DFT results

1. W_Se defect in freestanding single-layer 2H-WSe2 at −2% biaxial strain: DFT-HSE06 q at EF = E_VBM + Eg/2 0.00 e, most positive stable charge state 1 e, lower limit of the stable charge-state range -1 e
2. S-site Cu in free-standing 2H-MoS2 single layer: r2SCAN+rVV10 q at EF = E_VBM + Eg/2 0.00 e
3. freestanding 2H-WS2 (monolayer, 2% biaxial tensile strain) with one W interstitial inside the sheet: DFT-HSE06 q at EF = E_VBM + Eg/2 0.00 e, most positive stable charge state 1 e, lower limit of the stable charge-state range 0.00 e